Computed values

Task: estimate the transition-state theory on r2SCAN+rVV10 result for the reaction HfCp(NMe2)3 → Hf(C5H5)(NMe2)2* + NMe2* (HfCp(NMe2)3 = (cyclopentadienyl)tris(dimethylamido)hafnium) at a full inhibitor layer of butylphosphonic acid (bound by BuPO3H2 → PC4H10O3* + ½ H2; 5.7 per nm²) on Ru(0001) (clean surface) (1.57 nm² slab cell, gas phase at 10 Pa) (remark: not checked against measurements; a surface atom is drawn up, over an unknown barrier; from a constrained structure, not a true saddle; the reference layer relaxed to a lower form; the top may be a constrained point on the way into the layer; with estimated vibrations).
Answer: log10 of the first-order pre-exponential factor for reaction of the adsorbed species in s⁻¹ at 250 °C 8.4 and log10 of the rate constant from the adsorbed state in s⁻¹ at 250 °C -54.3

Q: What does transition-state theory on r2SCAN+rVV10 give for the reaction O-H* + HfCp2Me2 → O-Hf(C5H5)2Me* + CH4 (HfCp2Me2 = bis(cyclopentadienyl)dimethylhafnium) at a full inhibitor layer of butylphosphonic acid (bound by BuPO3H2 + OH* → PC4H10O3* + H2O; 3.4 per nm²), less one molecule per cell, on a-SiO2 (4.1 OH/nm²) (1.45 nm² slab cell, gas phase at 10 Pa) (remark: not checked against measurements; a higher saddle may lie on the way; one patch of a glass that a learned potential made; the slab has a lower form; with estimated vibrations)?
A: The log10 of the first-order pre-exponential factor for reaction of the adsorbed species in s⁻¹ at 250 °C is 10.4 and the log10 of the rate constant from the adsorbed state in s⁻¹ at 250 °C is 2.7.

Task: estimate the transition-state theory on r2SCAN+rVV10 result for the reaction MoO2Br2 → MoO2Br2* (in which the surface's Si-N bond parts) at a full inhibitor layer of acetylacetone (enol) (bound by Hacac + NH2* → C5H7O2* + NH3; 3.4 per nm²), less one molecule per cell, on a-Si3N4 with 4.3 NH2/nm² and 4.3 NH/nm² (1.16 nm² slab cell, gas phase at 10 Pa) (remark: not checked against measurements; an unconfirmed saddle; its edge-sharing tetrahedra may be unusually reactive; one patch of a glass that a learned potential made; the slab has a lower form; with estimated vibrations).
Answer: log10 of the first-order pre-exponential factor for reaction of the adsorbed species in s⁻¹ at 400 °C 13.2 and log10 of the rate constant from the adsorbed state in s⁻¹ at 400 °C -2.5

Task: estimate the transition-state theory on r2SCAN+rVV10 result for the reaction HfCl4 → HfCl3* + Cl* at a full inhibitor layer of (dimethylamino)trimethylsilane (bound by SiMe3(NMe2) → SiC5H14N* + ½ H2; 2.0 per nm²) on W(110) (clean surface) (1.48 nm² slab cell, gas phase at 10 Pa) (remark: not checked against measurements; from a constrained structure, not a true saddle; the inhibitors move aside, over an unknown barrier; the rate leaves out the wait in a deeper state, so may be far too fast; the top may be a constrained point on the way into the layer; with estimated vibrations).
Answer: log10 of the first-order pre-exponential factor for reaction of the adsorbed species in s⁻¹ at 250 °C 12.1 and log10 of the rate constant from the adsorbed state in s⁻¹ at 250 °C 9.5

Q: What does transition-state theory on r2SCAN+rVV10 give for the reaction [C4H4N]* + HfCp(NMe2)3 → NMe2* + [C4H4N]Hf(C5H5)(NMe2)2* (HfCp(NMe2)3 = (cyclopentadienyl)tris(dimethylamido)hafnium) at a full inhibitor layer of pyrrole (bound by pyrrole → C4H4N* + ½ H2; 4.0 per nm²) on Cu(111) (clean surface) (1.48 nm² slab cell, gas phase at 10 Pa) (remark: not checked against measurements; from a constrained structure, not a true saddle; with estimated vibrations)?
A: The log10 of the first-order pre-exponential factor for reaction of the adsorbed species in s⁻¹ at 250 °C is 12.7 and the log10 of the rate constant from the adsorbed state in s⁻¹ at 250 °C is -4.4.

Task: estimate the transition-state theory on r2SCAN+rVV10 result for the reaction O-H* + AlMe2(OiPr) → O-AlMe2* + iPrOH (AlMe2(OiPr) = isopropoxodimethylaluminium) at a full inhibitor layer of acetic acid (bound by AcOH + OH* → C2H3O2* + H2O; 5.4 per nm²), less one molecule per cell, on amorphous Al2O3 with 7.2 OH per nm² (1.11 nm² cell, gas at 10 Pa) (remark: not checked against measurements; one patch of a glass that a learned potential made; the reference layer relaxed to a lower form; the slab has a lower form; with estimated vibrations).
Answer: log10 of the first-order pre-exponential factor for reaction of the adsorbed species in s⁻¹ at 250 °C 13.1 and log10 of the rate constant from the adsorbed state in s⁻¹ at 250 °C -3.4

Task: estimate the transition-state theory on r2SCAN+rVV10 result for the reaction O-H* + Ru(EtCp)2 → O-Ru(EtCp)* + EtCpH (Ru(EtCp)2 = bis(ethylcyclopentadienyl)ruthenium) at a full inhibitor layer of butylphosphonic acid (bound by BuPO3H2 + OH* → PC4H10O3* + H2O; 3.3 per nm²) on a-HfO2 (6.7 OH/nm²) (1.19 nm² slab cell, gas phase at 10 Pa) (remark: not checked against measurements; one patch of a glass that a learned potential made; with estimated vibrations).
Answer: log10 of the first-order pre-exponential factor for reaction of the adsorbed species in s⁻¹ at 250 °C 12.5 and log10 of the rate constant from the adsorbed state in s⁻¹ at 250 °C -21.7

Q: What does transition-state theory on r2SCAN+rVV10 give for the reaction Mo(NtBu)2(NMe2)2 → Mo(NtBu)2(NMe2)* + NMe2* (Mo(NtBu)2(NMe2)2 = bis(tert-butylimido)bis(dimethylamido)molybdenum) at a full inhibitor layer of acetic acid (bound by AcOH → C2H3O* + O* + ½ H2; 3.9 per nm²) on Mo(110) (clean surface) (1.54 nm² slab cell, gas phase at 10 Pa) (remark: not checked against measurements; from a constrained structure, not a true saddle; with estimated vibrations)?
A: The log10 of the first-order pre-exponential factor for reaction of the adsorbed species in s⁻¹ at 250 °C is 8.5 and the log10 of the rate constant from the adsorbed state in s⁻¹ at 250 °C is -9.3.

Task: estimate the transition-state theory on r2SCAN+rVV10 result for the reaction [C2H3O2]* + MoO2Cl2 → Cl* + [C2H3O2]MoO2Cl* at a full inhibitor layer of acetic acid (bound by AcOH + OH* → C2H3O2* + H2O; 3.9 per nm²), less one molecule per cell, on a-Ta2O5 (4.7 OH/nm²) (1.27 nm² slab cell, gas phase at 10 Pa) (remark: not checked against measurements; one patch of a glass that a learned potential made; the slab has a lower form; with estimated vibrations).
Answer: log10 of the first-order pre-exponential factor for reaction of the adsorbed species in s⁻¹ at 400 °C 13.2 and log10 of the rate constant from the adsorbed state in s⁻¹ at 400 °C 7.3

Q: What does transition-state theory on r2SCAN+rVV10 give for the reaction Ru(dmbd)(CO)3 → Ru(dmbd)(CO)2* + CO* (Ru(dmbd)(CO)3 = tricarbonyl(2,3-dimethylbutadiene)ruthenium) at a full inhibitor layer of butanethiol (bound by BuSH → C4H9S* + ½ H2; 5.6 per nm²), less one molecule per cell, on clean (100)-oriented TiN surface (1.78 nm² slab cell, gas phase at 10 Pa) (remark: not checked against measurements; a spectator ligand has slipped on or left its metal; from a constrained structure, not a true saddle; its electronic state is in doubt; other bonds change too; the inhibitors move aside, over an unknown barrier; the reference layer relaxed to a lower form; with estimated vibrations)?
A: The log10 of the first-order pre-exponential factor for reaction of the adsorbed species in s⁻¹ at 250 °C is 11.8 and the log10 of the rate constant from the adsorbed state in s⁻¹ at 250 °C is -13.7.

Task: estimate the transition-state theory on r2SCAN+rVV10 result for the reaction [C6H5N]H* + Ru(EtCp)2 → [C6H5N]Ru(EtCp)* + EtCpH (Ru(EtCp)2 = bis(ethylcyclopentadienyl)ruthenium) at a full inhibitor layer of aniline (bound by aniline + OH* → C6H6N* + H2O; 2.7 per nm²), less one molecule per cell, on amorphous TiO2 with 4.1 OH per nm² (1.46 nm² cell, gas at 10 Pa) (remark: not checked against measurements; an unconfirmed saddle; one patch of a glass that a learned potential made; with estimated vibrations).
Answer: log10 of the first-order pre-exponential factor for reaction of the adsorbed species in s⁻¹ at 250 °C 14.1 and log10 of the rate constant from the adsorbed state in s⁻¹ at 250 °C -8.1

Task: estimate the transition-state theory on r2SCAN+rVV10 result for the reaction Ru(PhEt)(Et-chd·H)* + H2 → RuH(PhEt)* + Et-chd·H2 on Cu2O(100) with 5.6 bridging OH per nm² (a model of copper's native oxide), carrying the product of O-H* + Ru(PhEt)(Et-chd) → O-Ru(PhEt)(Et-chd·H)* (1.43 nm² cell, gas at 10 Pa) (remark: not checked against measurements; a lower path may exist; a spin crossing wasn't calculated; an unconfirmed saddle; its electronic state is in doubt; the path was followed in a higher electronic state; the saddle may be that of another motion; with estimated vibrations).
Answer: log10 of the first-order pre-exponential factor for reaction of the adsorbed species in s⁻¹ at 250 °C 11.4 and log10 of the rate constant from the adsorbed state in s⁻¹ at 250 °C 2.0

Task: estimate the transition-state theory on r2SCAN+rVV10 result for the reaction Hf(NEtMe)4 → Hf(NEtMe)3* + NEtMe* (with further changes of bonds; Hf(NEtMe)4 = tetrakis(ethylmethylamido)hafnium) on bare C54-TiSi2(001) (1.57 nm² cell, gas at 10 Pa) (remark: this method missed its lab check on sticking probabilities; includes a rearrangement of the surface; other bonds change too; the saddle may be that of another motion; the slab has a lower form).
Answer: log10 of the first-order pre-exponential factor for reaction of the adsorbed species in s⁻¹ at 250 °C 13.6 and log10 of the rate constant from the adsorbed state in s⁻¹ at 250 °C 8.8